Task: estimate the PBEsol+SOC result for hexagonal gadolinium trihydride (GdH₃) in #194 (under biaxial strain of -2% in the (0001) plane).
Answer: net spin moment 1.74 μB per atom